Calculated properties

added chlorine atom in amorphous Ru80P20, single cell, lowest-energy configuration, local environment Ru (2.34, 2.37, 2.40, 2.54, 2.62, 2.98 Å) | r2SCAN (remark: a most stable site has a host atom moved to another place, and a lower one may have been missed; a learned potential made the glass) | Cl vibrational frequency (frozen host, lowest of three modes): 184 cm-1 | frequency of the second-lowest of the three chlorine vibrational modes with the host held fixed: 261 cm-1 | Cl vibrational frequency (frozen host, highest of three modes): 298 cm-1
added chlorine atom in amorphous TaC, in one cell, at the most stable site, with nearby atoms Ta 2.57, Ta 2.62, Ta 2.73, C 2.79, Ta 2.81, C 2.85, C 2.89, C 2.94, Ta 3.15 Å away | r2SCAN (remark: a most stable site has a host atom moved to another place, and a lower one may have been missed; a learned potential made the glass) | Cl vibrational frequency (frozen host, lowest of three modes): 203 cm-1 | frequency of the second-lowest of the three chlorine vibrational modes with the host held fixed: 227 cm-1 | Cl vibrational frequency (frozen host, highest of three modes): 265 cm-1